When MnFeSi2 (No. 4) is calculated with r2SCAN, the shear modulus is 119 GPa and the Young's modulus is 295 GPa.

When LaZr9O20 (No. 1) is calculated with r2SCAN, the bulk modulus is 201 GPa.

When Ba11Cd8Bi14 (No. 12) is calculated with r2SCAN, the net moment is 0.00 μB/atom.

We ran Boltzmann transport at a constant relaxation time (r2SCAN's bands fitted to HSE06's, with spin-orbit coupling) on YSc2N3 (P-3m1) (temperature: 300, bands: hse06, doping: 19) and found that its Seebeck coefficient with 10¹⁹ holes per cm³ at 300 K from the bands alone is 274 μV/K, its conductivity mass with 10¹⁹ holes per cm³ at 300 K is 0.50 mₑ, its complexity factor with 10¹⁹ holes per cm³ at 300 K is 2.1, its peak power factor with holes at 300 K for 10 fs is 9.4 μW/(cm K²), its peak power factor with holes at 300 K for 10 fs along the best axis is 9.7 μW/(cm K²) and its ratio of the best axis's peak power factor with holes at 300 K to the worst axis's at that doping is 1.1.

When Li3Nb3TeO12 (No. 146) is calculated with r2SCAN, the energy of formation is -2.42 eV/atom.

When Sr3Ga2O6 (No. 64) is calculated with r2SCAN, the volume is 15.5 Å³/atom.

When the (10-11) surface of epsilon carbide (Fe3C) is calculated with r2SCAN, the surface energy is 2.09 J/m2.

We ran r2SCAN on GaAl2P3 (No. 9) and found that its density is 2.93 g/cm³, its energy above competing phases is 3 meV/atom and its cohesive energy is 4.03 eV/atom.